Calculated properties

crystal  symmetry  functional  calculated smallest same-k valence-to-conduction gap with SOC [eV]  measured
PbB$_5$O$_7$F$_3$  Cmc2$_1$, no. 36  r2SCAN  5.37  -
strontium tin fluoride Sr$_2$SnF$_8$  C2/m, no. 12  r2SCAN  5.47  -
strontium tin oxide Sr$_4$Sn$_4$O$_{11}$  P1, no. 1  r2SCAN  1.64  -
TaO(AsO$_4$)  Pnma, no. 62  r2SCAN  3.62  -
Br2 Ce1 Cs2 I4  #12  r²SCAN+rVV10  0.81  -
rhenium ditelluride  P$\bar{1}$, no. 2  r²SCAN+rVV10  0.85  -
bismuth magnesium sulfide Bi$_2$MgS$_4$  C2/m, no. 12  r2SCAN  1.54  -
uranyl selenite  P2$_1$/m, no. 11  r²SCAN+rVV10  2.04  -
SrBi2B4O10  P-1  r2SCAN  3.61  -
lead sesquioxide  Pnma, no. 62  r2SCAN  0.76  -
CaMg2Sb2  P-3m1  r²SCAN+rVV10  1.83  -
kuksite (Pb$_3$Zn$_3$(TeO$_6$)(PO$_4$)$_2$)  -  r2SCAN  3.73  band gap 4.9 eV (trigonal)